Calculated properties

Calculations on Tl4Sn3O12 (P-1) with HSE06 hybrid DFT yield a computed least direct gap of 1.28 eV.

Calculations on monoclinic LaAsP4 (P21/m, no. 11) with HSE06 hybrid DFT yield a computed least direct gap of 1.40 eV and a computed band gap with spin-orbit coupling of 0.63 eV.

With r2SCAN meta-GGA, we obtain for catangasite (Ca3Ga3TaSi2O14) a computed least direct gap of 4.85 eV.

Calculations on Ruddlesden-Popper Ca4Ti3O10 with HSE06 hybrid DFT yield a computed least direct gap of 4.05 eV.

Calculations on Sr4Bi6O19 (I23) with HSE06 hybrid DFT yield a computed least direct gap of 1.81 eV, a computed band gap with spin-orbit coupling of 1.85 eV, a density of 6.89 g/cm³ and an energy above competing phases of 71 meV/atom.

Calculations on La4Er2O9 (C2/m) with HSEsol (remark: 4f levels left out) yield a computed least direct gap of 5.09 eV and a computed band gap with spin-orbit coupling of 4.78 eV.

With HSE06 hybrid DFT, we obtain for cubic La2O3 (Ia-3) a computed least direct gap of 5.12 eV, a computed band gap with spin-orbit coupling of 4.93 eV, a density of 5.93 g/cm³ and an energy above competing phases of -484 meV/atom. In experiments on La2O3 (Ia-3), the density is 5.898 g/cm³ (cubic). In experiments on La2O3 (C-form, Ia-3), the optical gap is 5.6 eV (film, onset of strong absorption, UV absorption edge).

With HSE06 hybrid DFT, we obtain for Sr3PbO4 (Fmm2) a computed least direct gap of 3.51 eV and a density of 6.36 g/cm³.

With HSE06 hybrid DFT, we obtain for triclinic Yb2Hf3O8 (P-1, no. 2) a computed least direct gap of 1.39 eV, a density of 9.57 g/cm³ and an energy above competing phases of 62 meV/atom.

Calculations on orthorhombic Mg2GeO4 (Pnma, no. 62) with HSE06 hybrid DFT yield a computed least direct gap of 5.48 eV. When Mg2GeO4 (spinel, Fd-3m) is measured, the optical gap is 5.1 eV (film, spectroscopic ellipsometry).

Calculations on monoclinic CuGaW2O8 (C2/c, no. 15) with HSE06 hybrid DFT yield a computed least direct gap of 2.21 eV, a computed band gap with spin-orbit coupling of 2.10 eV, a density of 7.97 g/cm³ and an energy above competing phases of 50 meV/atom.

With HSE06 hybrid DFT, we obtain for trigonal NaBa2PI2 (P-3m1, no. 164) a computed least direct gap of 2.15 eV and a computed band gap with spin-orbit coupling of 2.12 eV.

With HSE06 hybrid DFT, we obtain for monoclinic Ca3Pb2SnTe6 (C2/m, no. 12) a computed least direct gap of 1.81 eV and a computed band gap with spin-orbit coupling of 1.14 eV.

Calculations on rhombohedral Na3Cu3P2 (R-3m, no. 166) with r2SCAN meta-GGA yield a computed least direct gap of 0.77 eV.

With HSE06 hybrid DFT, we obtain for triclinic Cu2Th3S7 (P1, no. 1) a computed least direct gap of 2.60 eV and a computed band gap with spin-orbit coupling of 2.55 eV.

With HSE06 hybrid DFT, we obtain for monoclinic HfV2O7 (P21/c, no. 14) a computed least direct gap of 4.15 eV.

With r2SCAN meta-GGA, we obtain for rhombohedral LaScN2 (R-3m, no. 166) a computed least direct gap of 0.62 eV.

Calculations on monoclinic NaCa2Ta3O10 (P21, no. 4) with HSE06 hybrid DFT yield a computed least direct gap of 4.31 eV.

Calculations on orthorhombic RuSeS (Pmn21, no. 31) with HSE06 hybrid DFT yield a computed least direct gap of 2.09 eV and a computed band gap with spin-orbit coupling of 1.51 eV.

Calculations on triclinic K2S3O10 (P-1, no. 2) with HSE06 hybrid DFT yield a computed least direct gap of 7.33 eV.

Calculations on CsBaCaH3S (P4/nmm) with HSE06 hybrid DFT yield a computed least direct gap of 1.91 eV and a computed band gap with spin-orbit coupling of 1.91 eV.

With r²SCAN+U, we obtain for orthorhombic KFeSi4O10 (P21212, no. 18) a computed least direct gap of 2.40 eV.

With HSE06 hybrid DFT, we obtain for cubic Ag3VS4 (P-43n, no. 218) a computed least direct gap of 0.45 eV and a computed band gap with spin-orbit coupling of 0.44 eV.

With HSE06 hybrid DFT, we obtain for orthorhombic LaYO3 (Pnma, no. 62) a computed least direct gap of 6.36 eV, a computed band gap with spin-orbit coupling of 6.34 eV, a density of 6.04 g/cm³ and an energy above competing phases of 31 meV/atom.